Formula  System  Theory  Remark  Result
clean NiSi(010) surface (indexed in Pnma with b as the shortest axis)  I atom (bonded to 2 Ni of the surface) of reacted HfI4 (split into HfI2 (on Ni and Si), I (on Ni) and I (on Si)), θ = 0.89 nm⁻²  r2SCAN ΔSCF on r2SCAN+rVV10 geometries  its lab check passed, but had no case like this; the thin slab distorts; the surface is metastable, as it has a lower form; other products may be lower  I 3d5/2 core-level binding energy relative to E$_F$ (calibrated against one experimental peak) 618.86 eV
bare Rh(111)  I atom (bonded to 3 Rh of the surface) of reacted TiI4 (split into I3Ti (on Rh) and I (on Rh)), coverage 1.01 per nm²  PBEsol ΔSCF on r2SCAN+rVV10 geometries  its lab check passed, but had no case like this; other products may be lower  I 3d5/2 core-level binding energy relative to E$_F$ (calibrated against one experimental peak) 619.77 eV
hydroxylated α-Al2O3(0001), with 15.3 bridging OH per nm²  I atom (bonded to Al; accepting 2 H bonds from O; one of 3 alike) of intact adsorbed AlI3, coverage 0.73 per nm²  r2SCAN ΔSCF on r2SCAN+rVV10 geometries  its lab check passed, but had no case like this  binding energy E$_b$ of the iodine 3d5/2 level with respect to the vacuum level of the surface without adsorbates (calibrated to one measured line) 622.73 eV
adsorbate-free (111) surface of CoSi$_2$ with Si/Co/Si as its top three atomic layers  I atom (in I2Si; bonded to Si, and to Co of the surface) of reacted SiI4 (split into I2Si (on Co and Si) and 2 × I (on Co and Si)), θ = 0.91 nm⁻²  PBEsol ΔSCF on r2SCAN+rVV10 geometries  its lab check passed, but had no case like this; other products may be lower  I 3d5/2 core-level binding energy relative to E$_F$ (calibrated against one experimental peak) 620.06 eV